Within r2SCAN shifted to the HSE06 gap, monoclinic NaCeClF4 in C2/m, No. 12 is found to have a long-wavelength index of refraction of 1.73, an electronic part of the relative permittivity (ε_el) of 2.98, a refractive index at 589 nm of 1.87, a long-wavelength Δn of 0.323, a birefringence at 589 nm of 0.542 and a photon energy at which the direct absorption coefficient reaches 1 μm⁻¹ of 2.37 eV.
Within r2SCAN+U, rhombohedral ZnCrTi(PO4)3 in R3c, No. 161 is found to have an EFG tensor eigenvalue V_zz for P of 1.82 ×10²¹ V/m² and an EFG asymmetry (P) of 1.
Within r2SCAN+U shifted to the HSE06 gap, Rb2NaFeOF5 in I4mm is found to have a long-wavelength index of refraction of 1.59, an electronic part of the relative permittivity (ε_el) of 2.54, a refractive index at 589 nm of 1.62, a long-wavelength Δn of 0.214, a birefringence at 589 nm of 0.246 and an Abbe value of 29.
Within r2SCAN meta-GGA, tetragonal Ti4PdIn5 in P4/mmm, No. 123 is found to have a Fermi-level DOS projected onto Ti 3d orbitals (per eV per Ti atom) of 1.03, a Fermi-level DOS projected onto Pd 4d orbitals (per eV per Pd atom) of 0.19, a Fermi-level DOS projected onto In 5s orbitals (per eV per In atom) of 0.011 and a Fermi-level DOS projected onto In 5p orbitals (per eV per In atom) of 0.16.
trigonal Ga2Cr4O9 in P-3c1, No. 165 was studied in HSE06 hybrid DFT, where its computed direct gap E_g^dir equals 4.34 eV.
monoclinic GeIrSe in P21/c, No. 14 was studied in r2SCAN+SOC, where its r²SCAN energy gap with spin-orbit interaction equals 0.99 eV.
tetragonal YPtCuGa2 in P4/nmm, No. 129 was studied in r2SCAN meta-GGA, where its EFG tensor eigenvalue V_zz for Y equals 5.73 ×10²¹ V/m², its EFG asymmetry (Y) equals 0.00, its EFG tensor eigenvalue V_zz for Cu equals 0.36 ×10²¹ V/m², its EFG asymmetry (Cu) equals 0.00, its magnitude of C_Q(Cu) equals 1.92 MHz and its highest ν_NQR(Cu) equals 0.962 MHz.
cubic cadmium sulfide (CdS) in Pm-3n, No. 223 was studied in r2SCAN+rVV10, where its E(VB) − E(VB−1) equals 0.00 eV.
Within r2SCAN+rVV10, monoclinic Sr4SnI4 in C2/m, No. 12 is found to have an average Bader volume of Sr of 21.9 Å^3, an average Bader volume of Sn of 60.5 Å^3 and an average Bader volume of I of 56.6 Å^3.
rhombohedral Cs2MgZnF6 in R-3m, No. 166 was studied in r2SCAN meta-GGA, where its electron band mass equals 0.57 mₑ.
Within r2SCAN meta-GGA, triclinic Fe3Co in P-1, No. 2 is found to have a density of states at the Fermi level of 0.32 per eV per atom.
tetragonal MnRh5S in P4/mmm, No. 123 was studied in r2SCAN meta-GGA, where its logarithmic volume derivative of the magnetic moment equals 0.66 and its bulk modulus (K) equals 217 GPa.
Within r2SCAN meta-GGA, orthorhombic Y3Ni4Ge2Si2 in Immm, No. 71 is found to have an average Bader volume of Y of 14.3 Å^3, an average Bader volume of Ni of 14.4 Å^3, an average Bader volume of Ge of 22.8 Å^3 and an average Bader volume of Si of 16.3 Å^3.
Within HSE06 hybrid DFT, monoclinic Sr3MoO6 in P21/c, No. 14 is found to have a computed VBM–CBM gap of 3.7 eV.
monoclinic MnGe2F6 in C2/c, No. 15 was studied in r2SCAN+U+rVV10, where its T_N equals 1.5 K, its magnetic transition temperature from mean-field theory (MFT) equals 2.5 K, its asymptotic Curie temperature equals -3.1 K, its magnon energy bandwidth equals 0.27 meV, its maximum magnon velocity equals 0.13 km s⁻¹ and its smallest spin wave velocity equals 0.08 km s⁻¹.
orthorhombic Sr3In2Ge2 in Immm, No. 71 was studied in r2SCAN meta-GGA, where its magnitude of C_Q(Ge) equals 24.1 MHz and its highest ν_NQR(Ge) equals 4.02 MHz.